First-principles data

- Bi₂CaO₆ (P3̄1m, #162): PET-OMat-S (machine-learned potential) elastic constant C44 32.14 GPa, polycrystalline Poisson's ratio ν (Hill average) 0.297, longitudinal sound velocity vl (polycrystalline) 4.404 km/s, transverse elastic wave velocity in the polycrystal 2.366 km/s, elastic Debye temperature θD 315.5 K
- F₆PRh (R3̄, #148): GGA-PBEsol elastic constant C44 18.08 GPa, largest atomic spin magnetic moment 1.802 μ_B, polycrystalline Poisson's ratio ν (Hill average) 0.273, longitudinal sound velocity vl (polycrystalline) 3.040 km/s, transverse elastic wave velocity in the polycrystal 1.698 km/s, elastic Debye temperature θD 241.8 K
- PdRuZn₂ (Fm3̄m, #225): HSE elastic constant C44 105.0 GPa, polycrystalline Poisson's ratio ν (Hill average) 0.304, longitudinal sound velocity vl (polycrystalline) 5.215 km/s, transverse elastic wave velocity in the polycrystal 2.765 km/s, elastic Debye temperature θD 384.5 K
- Ti3Cu4Ge2 (P-62m): MACE-MPA-0 (machine-learned potential) elastic constant C44 79.73 GPa, polycrystalline Poisson's ratio ν (Hill average) 0.306, longitudinal sound velocity vl (polycrystalline) 5.598 km/s, transverse elastic wave velocity in the polycrystal 2.959 km/s, elastic Debye temperature θD 405.8 K
- MoWZr (I4mm, #107): MACE-MPA-0 (machine-learned potential) elastic constant C44 59.76 GPa, polycrystalline Poisson's ratio ν (Hill average) 0.343, longitudinal sound velocity vl (polycrystalline) 5.144 km/s, transverse elastic wave velocity in the polycrystal 2.513 km/s, elastic Debye temperature θD 321.9 K
- B₂GaP₂Sb (P3m1, #156): GGA-PBEsol elastic constant C44 72.84 GPa, polycrystalline Poisson's ratio ν (Hill average) 0.206, hardness (Vickers, empirical estimate) 11.96 GPa, longitudinal sound velocity vl (polycrystalline) 6.791 km/s, transverse elastic wave velocity in the polycrystal 4.133 km/s, elastic Debye temperature θD 534.8 K
- AlN₃ScY (P3m1, #156): PET-OMAD-S (machine-learned potential) elastic constant C44 116.0 GPa, polycrystalline Poisson's ratio ν (Hill average) 0.250, longitudinal sound velocity vl (polycrystalline) 8.393 km/s, transverse elastic wave velocity in the polycrystal 4.844 km/s, elastic Debye temperature θD 715.5 K
- MgSe₃Zn₂ (P3m1, #156): PET-OMat-S (machine-learned potential) elastic constant C44 18.81 GPa, polycrystalline Poisson's ratio ν (Hill average) 0.309, longitudinal sound velocity vl (polycrystalline) 4.301 km/s, transverse elastic wave velocity in the polycrystal 2.262 km/s, elastic Debye temperature θD 258.6 K
- HfMgPtZn (F4̄3m, #216): DFT-LDA elastic constant C44 83.85 GPa, polycrystalline Poisson's ratio ν (Hill average) 0.341, longitudinal sound velocity vl (polycrystalline) 4.257 km/s, transverse elastic wave velocity in the polycrystal 2.089 km/s, elastic Debye temperature θD 276.2 K
- AlGaTi (P4/nmm, #129): MACE-MPA-0 (machine-learned potential) elastic constant C44 34.08 GPa, polycrystalline Poisson's ratio ν (Hill average) 0.276, longitudinal sound velocity vl (polycrystalline) 5.677 km/s, transverse elastic wave velocity in the polycrystal 3.156 km/s, elastic Debye temperature θD 416.3 K
- Co₄PtSc₅ (P4/mmm, #123): PET-OMat-S (machine-learned potential) elastic constant C44 53.40 GPa, polycrystalline Poisson's ratio ν (Hill average) 0.325, longitudinal sound velocity vl (polycrystalline) 5.080 km/s, transverse elastic wave velocity in the polycrystal 2.589 km/s, elastic Debye temperature θD 344.1 K
- ordered Sr₀.₈Ca₀.₂S (I4/mmm, #139): PET-MAD-S 1.6 (machine-learned potential) elastic constant C44 29.01 GPa, polycrystalline Poisson's ratio ν (Hill average) 0.228, longitudinal sound velocity vl (polycrystalline) 5.474 km/s, transverse elastic wave velocity in the polycrystal 3.249 km/s, elastic Debye temperature θD 357.9 K
- Al₂S₂Se (I4₁md, #109): PET-OMAD-S (machine-learned potential) elastic constant C44 22.58 GPa, polycrystalline Poisson's ratio ν (Hill average) 0.205, longitudinal sound velocity vl (polycrystalline) 4.567 km/s, transverse elastic wave velocity in the polycrystal 2.781 km/s, elastic Debye temperature θD 316.8 K
- AgAuCdGeTe₄ (I4̄, #82): SevenNet-l3i5 (machine-learned potential) elastic constant C44 14.43 GPa, highest Gamma-point phonon wavenumber of the calculated cell 194.6 cm⁻¹, mixing energy relative to Ag₂CdGeTe₄ and Au₂CdGeTe₄ in the I4̄ structure 0.130 meV atom⁻¹, polycrystalline Poisson's ratio ν (Hill average) 0.374, longitudinal sound velocity vl (polycrystalline) 2.870 km/s, transverse elastic wave velocity in the polycrystal 1.286 km/s
- InN₄Sc₂Y (P4mm, #99): PET-OMAD-S+D3(BJ) (machine-learned potential) elastic constant C44 118.1 GPa, polycrystalline Poisson's ratio ν (Hill average) 0.227, longitudinal sound velocity vl (polycrystalline) 7.767 km/s, transverse elastic wave velocity in the polycrystal 4.617 km/s, elastic Debye temperature θD 663.6 K
- BeS₃TeZn₃ (P3m1, #156): PET-MAD-S 1.6 (machine-learned potential) elastic constant C44 27.84 GPa, polycrystalline Poisson's ratio ν (Hill average) 0.297, longitudinal sound velocity vl (polycrystalline) 5.050 km/s, transverse elastic wave velocity in the polycrystal 2.715 km/s, elastic Debye temperature θD 330.4 K
- CsLiMnTe₂ (I4̄m2, #119): SevenNet-0 (machine-learned potential) (remark: not the ground state) elastic constant C44 6.05 GPa, polycrystalline Poisson's ratio ν (Hill average) 0.333, longitudinal sound velocity vl (polycrystalline) 2.516 km/s, transverse elastic wave velocity in the polycrystal 1.259 km/s, elastic Debye temperature θD 129.6 K
- ordered AlAs₀.₂Sb₀.₈ (R3m, #160): PET-OMAD-S (machine-learned potential) elastic constant C44 26.17 GPa, polycrystalline Poisson's ratio ν (Hill average) 0.268, hardness (Vickers, empirical estimate) 4.431 GPa, longitudinal sound velocity vl (polycrystalline) 4.719 km/s, transverse elastic wave velocity in the polycrystal 2.657 km/s, elastic Debye temperature θD 290.4 K
- zirconium tungstate (ZrW₂O₈) (P3̄m1, #164): PET-OMat-S+D3(BJ) (machine-learned potential) (remark: doubtful: the cell is unstable against strain in DFT) elastic constant C44 7.96 GPa, polycrystalline Poisson's ratio ν (Hill average) 0.407
- Cd5S4Se (I-4): PET-OMAD-S (machine-learned potential) elastic constant C44 23.28 GPa, polycrystalline Poisson's ratio ν (Hill average) 0.377, longitudinal sound velocity vl (polycrystalline) 3.967 km/s, transverse elastic wave velocity in the polycrystal 1.761 km/s, elastic Debye temperature θD 201.3 K
- CoNi₃Pd₂ (P3m1, #156): MACE-MPA-0 (machine-learned potential) elastic constant C44 63.04 GPa, polycrystalline Poisson's ratio ν (Hill average) 0.326, longitudinal sound velocity vl (polycrystalline) 5.363 km/s, transverse elastic wave velocity in the polycrystal 2.725 km/s, elastic Debye temperature θD 390.1 K
- In4AlPSb4 (I-4m2): GGA-PBEsol elastic constant C44 30.17 GPa, polycrystalline Poisson's ratio ν (Hill average) 0.291, hardness (Vickers, empirical estimate) 3.548 GPa, longitudinal sound velocity vl (polycrystalline) 3.880 km/s, transverse elastic wave velocity in the polycrystal 2.106 km/s, elastic Debye temperature θD 221.6 K
- Co₂MoSi₃ (P4̄m2, #115): HSE elastic constant C44 104.6 GPa, polycrystalline Poisson's ratio ν (Hill average) 0.277, longitudinal sound velocity vl (polycrystalline) 7.685 km/s, transverse elastic wave velocity in the polycrystal 4.271 km/s, elastic Debye temperature θD 599.9 K
- Ni₂SbZn (Fm3̄m, #225): GGA-PBEsol elastic constant C44 47.19 GPa, polycrystalline Poisson's ratio ν (Hill average) 0.407, longitudinal sound velocity vl (polycrystalline) 4.499 km/s, transverse elastic wave velocity in the polycrystal 1.781 km/s, elastic Debye temperature θD 252.4 K